Simulation summary

* titanium thallium oxide (Ti6Tl2O) (space group Fm-3m): r2SCAN energy of formation -0.68 eV per atom
* CaC2 (space group I4/mmm), -2.4% biaxial strain in the (110) plane: PBEsol lattice constant a 3.796 Å, lattice constant c 6.193 Å, density 2.387 g/cm³, mean distance to the nearest neighbour 1.661 Å, shortest distance from Ca to its first shell of neighbours 2.468 Å, longest distance from Ca to its first shell of neighbours 2.799 Å [experiment: unstrained CaC2 (C11 tetragonal, I4/mmm): density 2.22 g/cm³; unstrained CaC2 (I4/mmm): a = 3.88 Å]
* strontium copper oxide (Sr2Cu2O5) (space group Pbam): PBEsol density of states within about 0.4 eV of the Fermi level 0.560 states/eV per atom
* Sn4Zn3PbSe2Te6 (space group Pm): r2SCAN (remark: doubtful: the gap is so narrow that the bands may be inverted) mean electron mass 0.14 electron masses
* Ni2GeO4 (space group Fd-3m): r2SCAN energy of formation -1.50 eV per atom
* CuGeOS (space group P4/nmm): HSE06 (remark: doubtful: it includes the strain energy of another functional's geometry) energy of formation -0.42 eV per atom
* ordered NbSe0.5S0.5 (space group Cm), +2% biaxial strain in the (001) plane: PBEsol density of states within about 0.4 eV of the Fermi level 0.663 states/eV per atom, energy relative to the unstrained cell 12.61 meV/atom, mean in-plane stress, positive in tension 6.337 GPa
* delafossite YCuO2 (space group R-3m), +2.4% biaxial strain in the (10-10) plane: HSE06 computed smallest direct gap 4.112 eV, energy relative to the unstrained cell 13.32 meV/atom, mean in-plane stress, positive in tension 5.909 GPa
* Ni5Sn intermetallic (space group R32), no spin: PBEsol density of states within about 0.4 eV of the Fermi level 1.528 states/eV per atom, energy relative to the ferromagnetic start 0.03 meV per Ni atom
* cesium indium bismuth bromide (Cs2InBiBr6) (space group Fm-3m): HSE06 volume 42.2 Å³ per atom
* Pt2Si (space group I4/mmm): HSE06 density of states within about 0.2 eV of the Fermi level 0.205 states/eV per atom, mean Fermi velocity 12.60 10⁵ m/s
* scandium chromium boride (ScCr2B6) (space group P6/mmm): PBEsol transverse speed of sound in a polycrystal 6.553 km/s, elastic Debye temperature 1069 K
* palladium bismuth telluride (Pd6BiTe2) (space group I4mm): PET-MAD-S 1.6 (machine-learned potential) lowest optical phonon at the zone centre (negative if imaginary) 41.01 cm⁻¹
* ordered Ba2Sr0.5Ca0.5NBi (space group Cmmm): SOGGA bulk modulus 43 GPa
* FeCo2Al3 intermetallic (space group I4/mmm): r2SCAN volume 11.3 Å³ per atom
* Sn3TaTeSe7 (space group Pm): optB88-vdW density of states within about 0.4 eV of the Fermi level 0.362 states/eV per atom